First-principles data

Crystal  Case  Method  Remark  Shortest pseudocubic lattice parameter [Å]  Intermediate-length cell edge in the pseudocubic setting [Å]  Long-axis lattice parameter of the pseudocubic cell [Å]
aluminum-doped ZrO₂, monoclinic P21/c polymorph, 12.5% cation-site substitution, 3.12% of O sites vacant as compensation  fully relaxed, single Zr₂₈Al₄O₆₂ SQS  DFT (LDA)  not checked against measurements  5.022  5.140  5.203
calcium-doped HfO₂, monoclinic P21/c polymorph, 9.38% cation-site substitution, 4.69% of O sites vacant as compensation  fully relaxed, single Hf₂₉Ca₃O₆₁ SQS  DFT-PBEsol  not checked against measurements  5.139  5.193  5.290
tetragonal Hf₀.₂₅Zr₀.₇₅O₂:Ce (P42/nmc, Ce at 3.12% of cations)  fully relaxed, single Zr₂₄Hf₇CeO₆₄ SQS  r2SCAN+rVV10  -  5.085  5.085  5.204
P21/c ZrO₂ with 3.12% of the cations replaced by Sc and 3.12% by Nb  fully relaxed, single Zr₃₀ScNbO₆₄ SQS  DFT-r2SCAN  not checked against measurements  5.146  5.217  5.325
monoclinic (P21/c) Hf0.5Zr0.5O2 with Sb on 18.8% of the cation sites and compensating vacancies on 4.69% of the O sites  stress-free, one quasi-random Hf13Zr13Sb6O61 cell  r2SCAN+rVV10  not checked against measurements  5.168  5.198  5.394
P21/c Hf₀.₅Zr₀.₅O₂ with 9.38% of the cations replaced by Y and 9.38% by P  fully relaxed, single Hf₁₃Zr₁₃Y₃P₃O₆₄ SQS  r2SCAN+rVV10  not checked against measurements; a more distorted form of the stress-free monoclinic phase is lower  5.122  5.165  5.363
monoclinic (P21/c) ZrO2 with Y on 3.12% of the cation sites, Ga on 3.12% of the cation sites and compensating vacancies on 1.56% of the O sites  stress-free, one quasi-random Zr30YGaO63 cell  DFT (LDA)  not checked against measurements  5.095  5.171  5.251
charge-compensated Nd-doped tetragonal HfO₂ (P42/nmc) with Nd on 18.8% of cation sites and vacancies on 4.69% of O sites  fully relaxed, single Hf₂₆Nd₆O₆₁ SQS  DFT-PBEsol  not checked against measurements; the tetragonal cell is distorted, and is tetragonal only on average; nearer to cubic than to tetragonal  5.141  5.152  5.169
monoclinic (P21/c) HfO2 with Al on 12.5% of the cation sites and compensating vacancies on 3.12% of the O sites, with the dopants clustered on neighbouring sites  Hf₂₈Al₄O₆₂ cell at its equilibrium lattice parameters  r2SCAN+rVV10  not checked against measurements  5.072  5.109  5.253
tetragonal (P42/nmc) Hf0.5Zr0.5O2 with Ge on 6.25% of the cation sites  clamped to the polar phase's (001) plane at -1% biaxial strain, in its own lowest orientation, one quasi-random Hf15Zr15Ge2O64 cell  DFT (LDA)  not checked against measurements  4.927  5.029  5.162
monoclinic (P21/c) ZrO2 with Ga on 3.12% of the cation sites and Nb on 3.12% of the cation sites  stress-free, one quasi-random Zr30GaNbO64 cell  DFT-HSE06  not checked against measurements  5.136  5.174  5.326
strontium-doped HfO₂, monoclinic P21/c polymorph, 6.25% cation-site substitution, 3.12% of O sites vacant as compensation  εxx = εyy = 0% referred to the polar phase's (001) plane, this phase's own lowest-energy orientation, one SQS realization, Hf₃₀Sr₂O₆₂  r2SCAN+rVV10  not checked against measurements  5.021  5.258  5.291
tetragonal (P42/nmc) ZrO2 with Ca on 3.12% of the cation sites and Nb on 6.25% of the cation sites  stress-free, one quasi-random Zr29Nb2CaO64 cell  DFT-PBEsol  not checked against measurements  5.076  5.076  5.172
Dy-substituted Pbca HfO₂ (antipolar orthorhombic), Dy/(all cations) = 6.25%, compensating O vacancy site fraction = 1.56%  fully relaxed, single Hf₃₀Dy₂O₆₃ SQS  r2SCAN+rVV10  not checked against measurements  5.024  5.070  5.236
Pbcn-phase HfO₂ with Ti substituting 37.5% of the cations  fully relaxed, single Hf₂₀Ti₁₂O₆₄ SQS  r2SCAN+rVV10  not checked against measurements  4.776  5.077  5.635
P21/c ZrO₂ with 12.5% of the cations replaced by Ga and 12.5% by Nb  fully relaxed, single Zr₂₄Ga₄Nb₄O₆₄ SQS  DFT-HSE06  not checked against measurements  5.093  5.104  5.333